Q: What does DFT (PBEsol) give for VFePt2 (P4/mmm) (remark: doubtful)?
A: The magnetization M is 0.23 Bohr magnetons per atom.

Task: estimate the GFN1-xTB (tight binding) result for PtTiNb2S8 (P3m1) (+1.2% (0001) biaxial strain) (remark: doubtful: it relaxed to a cell whose proportions differ from the given one's by over 8%).
Answer: average volume per atom 16.4 Å³ per atom

Task: estimate the DSH result for Zn2AlBiO6 (R3).
Answer: calculated minimum direct band gap 3.464 eV

Q: What does N12 give for Mg4PdAg (P4/mmm)?
A: The density of states within about 0.2 eV of the Fermi energy is 0.337 states/eV per atom, the arithmetic mean of the Voigt and Reuss shear moduli is 30.15 GPa, the isotropic Young's modulus in the Voigt–Reuss–Hill (VRH) scheme is 77.99 GPa, the elastic stiffness coefficient c11 is 89.94 GPa, the elastic stiffness coefficient c12 is 52.70 GPa and the elastic stiffness coefficient c13 is 54.86 GPa.

Q: What does r2SCAN meta-GGA give for KZnHgGaSe4 (I-4)?
A: The average volume per atom is 28.4 Å³ per atom.

Task: estimate the rSCAN result for ZrPtNi4 (F-43m) (at 5 GPa).
Answer: density of states within about 0.2 eV of the Fermi energy 0.923 states/eV per atom

Q: What does HSE06 hybrid DFT give for ordered ZnSn0.5Si0.5N2 (I-4) (+2% (001) biaxial strain, out-of-plane dimension fixed)?
A: The calculated energy band gap is 2.53 eV.

Task: estimate the GFN1-xTB (tight binding) result for InGaAlAs3 (Cc).
Answer: Debye temperature derived from elastic moduli 241.0 K